{"formula": "IrSbTe", "sg": "P213", "case": "temperature: 600, bands: hse06, carriers: holes, doping: 19", "xc": "AMSET without the carriers' screening of phonons (r2SCAN's bands fitted to HSE06's, with spin-orbit coupling)", "Seebeck coefficient with 10¹⁹ holes per cm³ at 600 K by AMSET [μV/K]": 454, "peak power factor with holes at 600 K by AMSET [μW/(cm K²)]": 96.3, "peak power factor with holes at 600 K by AMSET along the best axis [μW/(cm K²)]": 96.3, "ratio of the best axis's peak power factor with holes at 600 K by AMSET to the worst axis's at that doping": 1.0, "peak figure of merit with holes at 600 K for an assumed lattice": 2.26}